Computed values

* ordered AlSb0.2P0.4As0.4 (P1): BLYP+D3(BJ) (remark: doubtful: it includes the strain energy of another functional's geometry) ΔEf -0.60 eV/atom
* NiSb2 (Pnnm): GGA-PBEsol ΔEf -0.24 eV/atom [measured: formation enthalpy = -74.1 kJ/mol (ε)]
* iron diboride (Pnma): LAK (remark: doubtful: it includes the strain energy of another functional's geometry) ΔEf 0.11 eV/atom
* ordered MgSn1.5Ge1.5O4 (Pm): GGA-PBE (remark: doubtful: it includes the strain energy of another functional's geometry) ΔEf -1.45 eV/atom